{"compound": "amorphous Si3N4 with 4.3×10¹⁴ cm⁻² NH2 and 4.3×10¹⁴ cm⁻² NH", "system": "reaction Mo(C6H6)2 → Mo(C6H6)* + C6H6 at a full inhibitor layer of acetylacetone (enol) (bound by Hacac + NH2* → C5H7O2* + NH3; 3.4 per nm²), less one molecule per cell,, 1.16 nm² cell", "method": "r2SCAN+rVV10", "remark": "an unconfirmed saddle; one patch of a glass that a learned potential made; the slab has a lower form", "TS bond length of the reacting Mo–N pair [Å]": 3.88, "reacting Mo-C distance at the transition state, shortest of 6 [Å]": 2.25, "longest reacting Mo–C bond distance in the transition-state structure, of 6 [Å]": 2.72}